Compound & Space group & System & Functional & Remark & Result \\
\hline
orthorhombic Y$_{2}$RhNiAl & Imm2 & (1 0 0) surface, 4.1 Å thick film & r2SCAN+rVV10 & doubtful & density of states within about 0.2 eV of the Fermi level 0.730 states/eV per atom \\
tetragonal Y$_{3}$TaPd$_{12}$ & P4/mmm & V$_\text{Pd}^{×}$ (site 1 of 5), supercell of 32 atoms & r2SCAN+SOC & - & density of states within about 0.4 eV of the Fermi level 0.226 states/eV per atom \\
RuB$_{2}$ & - & (100) surface slab, thickness ≈ 10 Å & TASK & - & work function 4.65 eV \\
trigonal Cu$_{2}$Al$_{3}$ & P$\bar{3}$m1 & Ga$_\text{Cu}$, 1 of 12 replaced & HSEsol & - & density of states within about 0.4 eV of the Fermi level 0.231 states/eV per atom \\
tetragonal BaIn$_{2}$Ir$_{4}$Sn$_{4}$ & I$\bar{4}$2m & - & optPBE-vdW & doubtful: it includes the strain energy of another functional's geometry & energy of formation -0.38 eV per atom \\
rhombohedral YSiO & R$\bar{3}$m & - & MACE-MPA-0 (machine-learned potential) & - & energy of formation -2.24 eV per atom \\
hexagonal Sr$_{4}$OCl$_{6}$ & P6$_{3}$mc & Pb$_\text{Sr}$ (10-fold site), 1 of 16 replaced & DFT (PBEsol) & - & substitution energy 3.93 eV \\
AuSn4Sb3 & Pmn21 & - & PET-MAD-S 1.6 (machine-learned potential) & - & energy of formation 0.05 eV per atom \\
SnGe2Te6 & C2/c & - & r2SCAN meta-GGA & - & mean electron mass 0.51 electron masses \\
monoclinic Tl$_{6}$Cd$_{2}$BiSb & Pm & - & DFT (PBEsol) & - & mean distance from Bi to its 12 nearest neighbours 3.442 Å; mean distance from Sb to its 12 nearest neighbours 3.431 Å \\
Ru4CoAl5 & P4/mmm & (110) surface, 4.2 Å film & DFT (PBEsol) & - & density of states within about 0.2 eV of the Fermi level 1.373 states/eV per atom; spin polarisation near the Fermi level -21.02 %; largest spin moment on one atom 1.133 μB \\
MgLa2Co2 & Immm & (010) surface, 8.6 Å film & DFT (PBEsol) & - & density of states within about 0.2 eV of the Fermi level 1.205 states/eV per atom \\
Ge5Si2 & R3m & neutral Ge vacancy (site 3 of 10), 42-atom cell, Si-rich & DFT-LDA & doubtful: it includes the strain energy of another functional's geometry & defect formation energy 2.78 eV \\
beta-KBH$_{4}$ & - & (1 0 0) surface, 11.6 Å thick film & r2SCAN meta-GGA & - & electron affinity 0.61 eV \\
rhombohedral H$_{3}$Fe$_{2}$O$_{3}$Cl & R$\bar{3}$m & - & PBEsol+DMFT & - & largest lasting moment of a d shell in the paramagnet 3.869 μB; largest instantaneous moment of a d shell 3.886 μB \\
orthorhombic SrCu$_{2}$O$_{3}$ & Cmmm & Au$_\text{Cu}$, 1 of 12 replaced & r2SCAN meta-GGA & - & substitution energy 1.72 eV \\
MgHf12In3 & P4/mmm & - & r2SCAN meta-GGA & - & lattice constant a 4.416 Å; lattice constant c 17.66 Å \\
La2YLuO6 & P21/c & neutral Lu-on-Y antisite, 40-atom cell & HSE06 hybrid DFT & - & calculated widest gap near the Fermi level 6.360 eV; calculated gap between filled and empty levels 6.360 eV \\
tetragonal Ti$_{8}$Ta & I4/mmm & (1 1 0) surface, 18.4 Å thick film & vdW-DF-C09 & - & density of states within about 0.2 eV of the Fermi level 1.826 states/eV per atom \\
Pb5Sn2Se2Te5 & Cm & Ge substituting for Sn (next to 3 Se and 3 Te), 1 in 6 & HSE06 hybrid DFT & doubtful: it includes the strain energy of another functional's geometry & substitution energy 0.65 eV \\
trigonal Zr$_{6}$CO$_{2}$ & P$\bar{3}$1m & (10$\bar{1}$0) surface, 19.5 Å thick film & DFT (PBEsol) & - & density of states within about 0.2 eV of the Fermi level 0.856 states/eV per atom \\
rhombohedral CaMn$_{2}$SnO$_{6}$ & R3 & - & DFT (PBEsol) & - & largest spin moment on one atom 3.759 μB \\
tetragonal CoPt$_{6}$Sn & P4/mmm & Co$_\text{Sn}^{×}$, supercell of 32 atoms & r2SCAN+rVV10 & - & density of states within about 0.4 eV of the Fermi level 0.758 states/eV per atom; spin polarisation near the Fermi level -3.07 %; largest spin moment on one atom 2.415 μB \\
cubic ordered Zn$_{0.25}$Cd$_{0.75}$Se & P$\bar{4}$3m & - & r2SCAN meta-GGA & - & lattice constant a 6.022 Å \\
tetragonal ordered Hf$_{0.5}$Ti$_{0.5}$B$_{2}$ & I$\bar{4}$m2 & (1 0 0) surface, 6.4 Å thick film & HSE06 hybrid DFT & - & work function 4.61 eV \\
Mo2Rh5Co & Amm2 & - & HISS & - & largest spin moment on one atom 2.326 μB \\
Au6Si & P4/mmm & neutral Si vacancy, 28-atom cell & r2SCAN+D4 & - & density of states within about 0.4 eV of the Fermi level 0.283 states/eV per atom \\
monoclinic Na$_{3}$ScF$_{6}$ & P2$_{1}$/c & (0 0 1) surface, 8.1 Å thick film & HISS & - & calculated smallest direct gap 9.298 eV \\
FePt3Ni8 & P2/m & neutral Fe-on-Pt antisite (next to 2 Fe and 10 Ni), 24-atom cell, from the pure elements & HSE06 hybrid DFT & doubtful: it includes the strain energy of another functional's geometry & defect formation energy -0.09 eV \\
NbO-type MoN & - & C$_\text{N}$, 1 of 12 replaced & r2SCAN+rVV10 & - & density of states within about 0.4 eV of the Fermi level 0.355 states/eV per atom \\
In4HfSn2O12 & P1 & - & DSH & - & calculated band gap 4.16 eV \\
CoPt4Zn & P4/mmm & (110) surface, 7.7 Å film & DFT (PBEsol) & - & work function 5.31 eV \\